Calculated properties

Compound	Space group	Functional	Result
La4GeTe3	I4/mmm	HSE	computed band-gap energy 0.0 eV
Ca$_{2}$Pt$_{2}$Sn$_{3}$	C2/m, No. 12	r²SCAN	formation energy per atom -0.8 eV/atom